Computed values

* NF3 adsorbed on bare bixbyite In2O3(111), coverage 0.56 per nm², reacted: split into NO (with O from the surface, on O) and 3 × F (on In), 3 F-N bonds opened: r²SCAN+rVV10 (remark: not checked against measurements; other products may be lower) adsorption energy with surface reaction, referenced to the gas-phase molecule (exothermic negative) -6.44 eV
* HfCl<sub>4</sub> adsorbed on germanium (100)-(2×1) with one OH and one H on every dimer, the OH groups lined up on the same side of the row, coverage 0.78 per nm², reacted: split into HfOHCl3 (with OH from the surface, on O) and Cl (on Ge), 1 Hf-Cl bond opened: rev-vdW-DF2//r²SCAN+rVV10 (remark: not checked against measurements; other products may be lower) adsorption energy with surface reaction, referenced to the gas-phase molecule (exothermic negative) -1.55 eV
* C2H4 adsorbed on Si(100)-(2×1), with one OH and one H on each dimer, and every OH on the same side of the row, coverage 0.85 per nm², reacted: 2 of its C on 1 Si, inserted into a surface bond, and in the surface 1 Si-Si bond opened: rev-vdW-DF2//r²SCAN+rVV10 (remark: not checked against measurements; other products may be lower) adsorption energy with surface reaction, referenced to the gas-phase molecule (exothermic negative) -1.20 eV
* F<sub>2</sub> on an a-SiO<sub>2</sub> surface with an OH density of 4.1 nm⁻², coverage 0.69 per nm², reacted: split into F (on Si) and OHF (with OH from the surface, unbound), 1 F-F bond opened: ωB97M-V//r²SCAN+rVV10 (remark: the same calculation in r2SCAN+rVV10 missed its lab check; one small patch, and a learned potential made the glass; the surface is metastable, as it has a lower form; other products may be lower) adsorption energy with surface reaction, referenced to the gas-phase molecule (exothermic negative) -2.03 eV